Calculated properties

When Y4Ga5Ge [#12] is calculated with GGA-PBEsol, the formation energy is -0.64 eV/atom.
We ran DFT-LDA on InGaNSb [#156] and found that its formation energy is 0.03 eV/atom.